ordered Hf0.5Zr0.5O2 (space group Pc), interstitial Mg (Mg_i) diffusion, an ordered alloy, path: the lowest for long-range travel along one line, charge +2 by r2SCAN (remark: a rival form or path lies close; not checked against measurements) → activation volume for migration (positive when the barrier increases with pressure) -1.7 Å³, slope of migration energy vs. tensile biaxial strain in the (001) plane 44 meV/%, dE_m/dε (uniaxial stress ∥ [100], tensile ε > 0) 4 meV/%
MgO (magnesium oxide), interstitial Ga (Ga_i) diffusion, path: the lowest for long-range travel, charge +3 by HSE06 (remark: a rival form or path lies close; not checked against measurements) → activation volume for migration (positive when the barrier increases with pressure) 0.6 Å³, strain derivative of the migration barrier for biaxial strain in the (001) plane (tensile positive), minimum over orientations -321 meV/%, strain derivative of the migration barrier for biaxial strain in the (001) plane (tensile positive), maximum over orientations 147 meV/%, minimum strain derivative of the migration barrier over orientations, uniaxial stress along [110] (tensile strain positive) -161 meV/%, maximum strain derivative of the migration barrier over orientations, uniaxial stress along [110] (tensile strain positive) 70 meV/%
c-In2O3, migration of the Sn_In–V_In pair, path: the lowest for long-range travel, charge -2 by PBEsol (remark: a rival form or path lies close; not checked against measurements) → activation volume for migration (positive when the barrier increases with pressure) 1.0 Å³, strain derivative of the migration barrier for biaxial strain in the (001) plane (tensile positive), minimum over orientations -111 meV/%, strain derivative of the migration barrier for biaxial strain in the (001) plane (tensile positive), maximum over orientations 94 meV/%, minimum strain derivative of the migration barrier over orientations, uniaxial stress along [110] (tensile strain positive) -50 meV/%, maximum strain derivative of the migration barrier over orientations, uniaxial stress along [110] (tensile strain positive) 71 meV/%
Si, interstitial Cu (Cu_i) diffusion, path: the lowest for long-range travel, charge +1 by PBEsol (remark: the same calculation in r2SCAN missed its lab check) → activation volume for migration (positive when the barrier increases with pressure) 3.8 Å³, slope of migration energy vs. tensile biaxial strain in the (001) plane -27 meV/%, dE_m/dε (uniaxial stress ∥ [110], tensile ε > 0) -12 meV/%
CaF2 (space group Fm-3m), Cu migration by the vacancy mechanism, path: the lowest for long-range travel, on Ca's site, paired with a vacancy of Ca, charge -2 by HSE06 (remark: a rival form or path lies close; not checked against measurements) → activation volume for migration (positive when the barrier increases with pressure) 11.8 Å³
Ru, migration of the In_Ru–V_Ru pair, path: the lowest for long-range travel by RPBE (remark: a rival form or path lies close; the same calculation in PBEsol missed its lab check) → activation volume for migration (positive when the barrier increases with pressure) 2.9 Å³, slope of migration energy vs. tensile biaxial strain in the (001) plane -88 meV/%, minimum strain derivative of the migration barrier over orientations, uniaxial stress along [100] (tensile strain positive) -66 meV/%, maximum strain derivative of the migration barrier over orientations, uniaxial stress along [100] (tensile strain positive) 15 meV/%
wurtzite GaN (space group P63mc), In migration by the vacancy mechanism, path: the lowest for long-range travel within one plane, on Ga's site, paired with a vacancy of Ga, charge -3 by PBEsol (remark: a rival form or path lies close; not checked against measurements) → activation volume for migration (positive when the barrier increases with pressure) -2.8 Å³, slope of migration energy vs. tensile biaxial strain in the (001) plane 61 meV/%, minimum strain derivative of the migration barrier over orientations, uniaxial stress along [100] (tensile strain positive) -36 meV/%, maximum strain derivative of the migration barrier over orientations, uniaxial stress along [100] (tensile strain positive) 122 meV/%
Al, migration of the Zr_Al–V_Al pair, path: the lowest for long-range travel by PBEsol (remark: this method missed its lab check) → activation volume for migration (positive when the barrier increases with pressure) -1.0 Å³, strain derivative of the migration barrier for biaxial strain in the (111) plane (tensile positive), minimum over orientations -7 meV/%, strain derivative of the migration barrier for biaxial strain in the (111) plane (tensile positive), maximum over orientations 18 meV/%, minimum strain derivative of the migration barrier over orientations, uniaxial stress along [100] (tensile strain positive) -85 meV/%, maximum strain derivative of the migration barrier over orientations, uniaxial stress along [100] (tensile strain positive) 45 meV/%
Ir, migration of the Pt_Ir–V_Ir pair, path: the lowest for long-range travel by PBEsol (remark: this method missed its lab check) → activation volume for migration (positive when the barrier increases with pressure) 3.4 Å³, strain derivative of the migration barrier for biaxial strain in the (111) plane (tensile positive), minimum over orientations -155 meV/%, strain derivative of the migration barrier for biaxial strain in the (111) plane (tensile positive), maximum over orientations -86 meV/%, minimum strain derivative of the migration barrier over orientations, uniaxial stress along [100] (tensile strain positive) -194 meV/%, maximum strain derivative of the migration barrier over orientations, uniaxial stress along [100] (tensile strain positive) 48 meV/%
rutile SnO2 (space group P42/mnm), F migration by the vacancy mechanism, path: the lowest for long-range travel, on O's site, paired with a vacancy of O, charge +3 by r2SCAN (remark: the pair may not be bound; a rival form or path lies close; not checked against measurements) → activation volume for migration (positive when the barrier increases with pressure) -0.4 Å³, slope of migration energy vs. tensile biaxial strain in the (001) plane 16 meV/%, minimum strain derivative of the migration barrier over orientations, uniaxial stress along [100] (tensile strain positive) -49 meV/%, maximum strain derivative of the migration barrier over orientations, uniaxial stress along [100] (tensile strain positive) 56 meV/%
monoclinic ZrO2, interstitial Cr (Cr_i) diffusion, path: the lowest for long-range travel along one line, charge +3 by r2SCAN (remark: a rival form or path lies close; not checked against measurements) → activation volume for migration (positive when the barrier increases with pressure) 4.1 Å³
zinc-blende InP (space group F-43m), Ga migration by the vacancy mechanism, path: the lowest for long-range travel, on In's site, paired with a vacancy of In, charge -3 by HSE06 (remark: the same calculation in r2SCAN missed its lab check) → activation volume for migration (positive when the barrier increases with pressure) -0.8 Å³, strain derivative of the migration barrier for biaxial strain in the (001) plane (tensile positive), minimum over orientations -48 meV/%, strain derivative of the migration barrier for biaxial strain in the (001) plane (tensile positive), maximum over orientations 105 meV/%, minimum strain derivative of the migration barrier over orientations, uniaxial stress along [110] (tensile strain positive) -24 meV/%, maximum strain derivative of the migration barrier over orientations, uniaxial stress along [110] (tensile strain positive) 61 meV/%
A-type La2O3, migration of the Mg_La–V_La pair, path: the lowest for long-range travel within one plane, charge -4 by PBEsol (remark: the pair may not be bound; a rival form or path lies close; not checked against measurements) → activation volume for migration (positive when the barrier increases with pressure) 4.8 Å³, slope of migration energy vs. tensile biaxial strain in the (001) plane 120 meV/%, minimum strain derivative of the migration barrier over orientations, uniaxial stress along [100] (tensile strain positive) -4 meV/%, maximum strain derivative of the migration barrier over orientations, uniaxial stress along [100] (tensile strain positive) 59 meV/%
GaAs (gallium arsenide), interstitial Al (Al_i) diffusion, path: the lowest for long-range travel, charge +3 by HSE06 (remark: the same calculation in r2SCAN missed its lab check) → activation volume for migration (positive when the barrier increases with pressure) 0.1 Å³, slope of migration energy vs. tensile biaxial strain in the (001) plane 0 meV/%, minimum strain derivative of the migration barrier over orientations, uniaxial stress along [110] (tensile strain positive) -5 meV/%, maximum strain derivative of the migration barrier over orientations, uniaxial stress along [110] (tensile strain positive) 5 meV/%
monoclinic Ga2O3, interstitial Sn (Sn_i) diffusion, path: the lowest for long-range travel along one line, charge +2 by r2SCAN (remark: a rival form or path lies close; not checked against measurements) → activation volume for migration (positive when the barrier increases with pressure) 1.8 Å³, slope of migration energy vs. tensile biaxial strain in the (001) plane 99 meV/%, dE_m/dε (uniaxial stress ∥ [100], tensile ε > 0) -51 meV/%
W, migration of the Cu_W–V_W pair, path: the lowest for long-range travel by RPBE (remark: the same calculation in PBEsol missed its lab check) → activation volume for migration (positive when the barrier increases with pressure) 0.2 Å³, strain derivative of the migration barrier for biaxial strain in the (110) plane (tensile positive), minimum over orientations -55 meV/%, strain derivative of the migration barrier for biaxial strain in the (110) plane (tensile positive), maximum over orientations 41 meV/%, minimum strain derivative of the migration barrier over orientations, uniaxial stress along [100] (tensile strain positive) -10 meV/%, maximum strain derivative of the migration barrier over orientations, uniaxial stress along [100] (tensile strain positive) 3 meV/%
Si2N2O (space group Cmc21), H migration by the interstitial mechanism, path: the lowest for long-range travel along one line, charge +1 by HSE06 (remark: a rival form or path lies close; not checked against measurements) → activation volume for migration (positive when the barrier increases with pressure) 3.6 Å³, slope of migration energy vs. tensile biaxial strain in the (001) plane -39 meV/%, dE_m/dε (uniaxial stress ∥ [100], tensile ε > 0) 21 meV/%
Ag, migration of the Ru_Ag–V_Ag pair, path: the lowest for long-range travel by RPBE (remark: a rival form or path lies close; the same calculation in PBEsol missed its lab check) → activation volume for migration (positive when the barrier increases with pressure) 4.8 Å³, strain derivative of the migration barrier for biaxial strain in the (111) plane (tensile positive), minimum over orientations -26 meV/%, strain derivative of the migration barrier for biaxial strain in the (111) plane (tensile positive), maximum over orientations -26 meV/%, minimum strain derivative of the migration barrier over orientations, uniaxial stress along [100] (tensile strain positive) -62 meV/%, maximum strain derivative of the migration barrier over orientations, uniaxial stress along [100] (tensile strain positive) 26 meV/%
rhombohedral AlLaO3, interstitial N (N_i) diffusion, path: the lowest for long-range travel, charge -1 by r2SCAN (remark: rough, as the host's stress is far from linear; a rival form or path lies close; not checked against measurements) → activation volume for migration (positive when the barrier increases with pressure) 1.6 Å³, slope of migration energy vs. tensile biaxial strain in the (001) plane 4 meV/%, minimum strain derivative of the migration barrier over orientations, uniaxial stress along [100] (tensile strain positive) -157 meV/%, maximum strain derivative of the migration barrier over orientations, uniaxial stress along [100] (tensile strain positive) 93 meV/%
zinc blende SiC, interstitial Pd (Pd_i) diffusion, path: the lowest for long-range travel, charge 0 by r2SCAN (remark: a rival form or path lies close; not checked against measurements) → activation volume for migration (positive when the barrier increases with pressure) 2.9 Å³, strain derivative of the migration barrier for biaxial strain in the (001) plane (tensile positive), minimum over orientations -86 meV/%, strain derivative of the migration barrier for biaxial strain in the (001) plane (tensile positive), maximum over orientations -39 meV/%, minimum strain derivative of the migration barrier over orientations, uniaxial stress along [110] (tensile strain positive) -169 meV/%, maximum strain derivative of the migration barrier over orientations, uniaxial stress along [110] (tensile strain positive) 79 meV/%
InGaZnO4 (indium gallium zinc oxide) (space group P2/m), interstitial Ag (Ag_i) diffusion, with its cations ordered, path: the lowest for long-range travel along one line, charge +1 by PBEsol (remark: a rival form or path lies close; not checked against measurements) → activation volume for migration (positive when the barrier increases with pressure) -4.0 Å³, slope of migration energy vs. tensile biaxial strain in the (001) plane -117 meV/%, dE_m/dε (uniaxial stress ∥ [100], tensile ε > 0) -82 meV/%
cubic Sc2O3 (space group Ia-3), interstitial Li (Li_i) diffusion, path: the lowest for long-range travel, charge +1 by PBEsol (remark: a rival form or path lies close; not checked against measurements) → activation volume for migration (positive when the barrier increases with pressure) 0.2 Å³, strain derivative of the migration barrier for biaxial strain in the (001) plane (tensile positive), minimum over orientations -9 meV/%, strain derivative of the migration barrier for biaxial strain in the (001) plane (tensile positive), maximum over orientations 5 meV/%, minimum strain derivative of the migration barrier over orientations, uniaxial stress along [110] (tensile strain positive) -36 meV/%, maximum strain derivative of the migration barrier over orientations, uniaxial stress along [110] (tensile strain positive) 39 meV/%
TiN (titanium nitride), migration of the W_Ti–V_Ti pair, path: the lowest for long-range travel by r2SCAN (remark: a rival form or path lies close; not checked against measurements) → activation volume for migration (positive when the barrier increases with pressure) 7.6 Å³, strain derivative of the migration barrier for biaxial strain in the (001) plane (tensile positive), minimum over orientations -386 meV/%, strain derivative of the migration barrier for biaxial strain in the (001) plane (tensile positive), maximum over orientations -138 meV/%, minimum strain derivative of the migration barrier over orientations, uniaxial stress along [100] (tensile strain positive) -158 meV/%, maximum strain derivative of the migration barrier over orientations, uniaxial stress along [100] (tensile strain positive) 45 meV/%
cuprite (Cu2O), interstitial Sn (Sn_i) diffusion, path: the lowest for long-range travel, charge +2 by r2SCAN (remark: a rival form or path lies close; not checked against measurements) → activation volume for migration (positive when the barrier increases with pressure) -9.6 Å³, strain derivative of the migration barrier for biaxial strain in the (001) plane (tensile positive), minimum over orientations -58 meV/%, strain derivative of the migration barrier for biaxial strain in the (001) plane (tensile positive), maximum over orientations 64 meV/%, minimum strain derivative of the migration barrier over orientations, uniaxial stress along [110] (tensile strain positive) -65 meV/%, maximum strain derivative of the migration barrier over orientations, uniaxial stress along [110] (tensile strain positive) 41 meV/%
C (space group Fd-3m), Fe migration by the interstitial mechanism, path: the lowest for long-range travel, charge 0 by r2SCAN (remark: a rival form or path lies close; this method missed its lab check) → activation volume for migration (positive when the barrier increases with pressure) 1.6 Å³, slope of migration energy vs. tensile biaxial strain in the (001) plane -82 meV/%, minimum strain derivative of the migration barrier over orientations, uniaxial stress along [110] (tensile strain positive) -179 meV/%, maximum strain derivative of the migration barrier over orientations, uniaxial stress along [110] (tensile strain positive) 98 meV/%
ferroelectric orthorhombic HfO2, migration of the F_O–V_O pair, path: the lowest for long-range travel along one line, charge +3 by HSE06 (remark: the pair may not be bound; a rival form or path lies close; not checked against measurements) → activation volume for migration (positive when the barrier increases with pressure) 1.2 Å³, slope of migration energy vs. tensile biaxial strain in the (001) plane -14 meV/%, dE_m/dε (uniaxial stress ∥ [100], tensile ε > 0) 20 meV/%
MnP-type NiSi (space group Pnma), migration of the Nb_Ni–V_Ni pair, path: the lowest for long-range travel along one line by RPBE (remark: a rival form or path lies close; not checked against measurements) → activation volume for migration (positive when the barrier increases with pressure) 3.5 Å³, slope of migration energy vs. tensile biaxial strain in the (001) plane -133 meV/%, dE_m/dε (uniaxial stress ∥ [100], tensile ε > 0) -137 meV/%
fluorite-type CoSi2, migration of the Ge_Si–V_Si pair, path: the lowest for long-range travel by PBEsol (remark: a rival form or path lies close; not checked against measurements) → activation volume for migration (positive when the barrier increases with pressure) 2.2 Å³, strain derivative of the migration barrier for biaxial strain in the (001) plane (tensile positive), minimum over orientations -108 meV/%, strain derivative of the migration barrier for biaxial strain in the (001) plane (tensile positive), maximum over orientations 37 meV/%, minimum strain derivative of the migration barrier over orientations, uniaxial stress along [100] (tensile strain positive) -42 meV/%, maximum strain derivative of the migration barrier over orientations, uniaxial stress along [100] (tensile strain positive) 47 meV/%
Rh, interstitial C (C_i) diffusion, path: the lowest for long-range travel by r2SCAN (remark: the same calculation in PBEsol missed its lab check) → activation volume for migration (positive when the barrier increases with pressure) 2.9 Å³, strain derivative of the migration barrier for biaxial strain in the (111) plane (tensile positive), minimum over orientations -236 meV/%, strain derivative of the migration barrier for biaxial strain in the (111) plane (tensile positive), maximum over orientations -19 meV/%, dE_m/dε (uniaxial stress ∥ [100], tensile ε > 0) -20 meV/%
C54 TiSi2 (space group Fddd), migration of the Sn_Ti–V_Ti pair, path: the lowest for long-range travel along one line by RPBE (remark: a rival form or path lies close; not checked against measurements) → activation volume for migration (positive when the barrier increases with pressure) 9.8 Å³, slope of migration energy vs. tensile biaxial strain in the (001) plane -154 meV/%, dE_m/dε (uniaxial stress ∥ [100], tensile ε > 0) -70 meV/%
Mo, migration of the W_Mo–V_Mo pair, path: the lowest for long-range travel by r2SCAN (remark: a rival form or path lies close; the same calculation in PBEsol missed its lab check) → activation volume for migration (positive when the barrier increases with pressure) 0.1 Å³, strain derivative of the migration barrier for biaxial strain in the (110) plane (tensile positive), minimum over orientations -44 meV/%, strain derivative of the migration barrier for biaxial strain in the (110) plane (tensile positive), maximum over orientations 40 meV/%, dE_m/dε (uniaxial stress ∥ [100], tensile ε > 0) -1 meV/%
α-Al2O3, interstitial Ga (Ga_i) diffusion, path: the lowest for long-range travel, charge +1 by PBEsol (remark: a rival form or path lies close; not checked against measurements) → activation volume for migration (positive when the barrier increases with pressure) 0.9 Å³, slope of migration energy vs. tensile biaxial strain in the (001) plane -79 meV/%, minimum strain derivative of the migration barrier over orientations, uniaxial stress along [100] (tensile strain positive) -77 meV/%, maximum strain derivative of the migration barrier over orientations, uniaxial stress along [100] (tensile strain positive) 11 meV/%